initially clean AlN(101̄0) with 2.2 adsorbed HCl molecules per nm² (0.93 nm² cell) was studied in r2SCAN+rVV10, where its mean Bader charge before the modification (surface N bonded to 1 H of the added atoms) equals -2.42 e, its mean Bader charge after the modification (surface N bonded to 1 H of the added atoms) equals -2.09 e, its mean length of the intact back bonds to Al before the modification (surface N bonded to 1 H of the added atoms) equals 1.804 Å and its mean length of the intact back bonds to Al after the modification (surface N bonded to 1 H of the added atoms) equals 1.880 Å.
initially bare wurtzite ZnO(101̄0) after replacing 4.5 O per nm² by 2 F apiece (1.34 nm² cell) was studied in r2SCAN+rVV10, where its mean Bader charge before the modification (surface Zn bonded to 1 F of the added atoms) equals 1.28 e, its mean Bader charge after the modification (surface Zn bonded to 1 F of the added atoms) equals 1.32 e, its mean length of the intact back bonds to O before the modification (surface Zn bonded to 1 F of the added atoms) equals 1.952 Å and its mean length of the intact back bonds to O after the modification (surface Zn bonded to 1 F of the added atoms) equals 1.946 Å.
Within r2SCAN+rVV10, a rearranged configuration of clean monoclinic HfO₂(001) after HF adsorption at 0.9 molecules/nm² (1.05 nm² cell) is found to have a mean Bader charge before the modification (surface Hf bonded to 1 F of the added atoms) of 2.65 e, a mean Bader charge after the modification (surface Hf bonded to 1 F of the added atoms) of 2.72 e, a mean length of the intact back bonds to O before the modification (surface Hf bonded to 1 F of the added atoms) of 2.056 Å and a mean length of the intact back bonds to O after the modification (surface Hf bonded to 1 F of the added atoms) of 2.127 Å.
HBr/SiO₂(0001) (α-quartz, 3.5 molecules nm⁻² adsorbed on the clean siloxane-bridged surface) (1.44 nm² cell) was studied in r2SCAN+rVV10 (remark: a rebuilt layer, which a real surface needn't reach), where its mean Bader charge before the modification (surface Si bonded to 1 Br of the added atoms) equals 3.35 e, its mean Bader charge after the modification (surface Si bonded to 1 Br of the added atoms) equals 3.25 e, its mean length of the intact back bonds to O before the modification (surface Si bonded to 1 Br of the added atoms) equals 1.607 Å and its mean length of the intact back bonds to O after the modification (surface Si bonded to 1 Br of the added atoms) equals 1.617 Å.